Task: estimate the DFT (r2SCAN) result for Sn2AuNi3 in No. 194.
Answer: ΔE relative to the P6/mmm ordered structure (67% unlike pairs) -55.60 meV atom⁻¹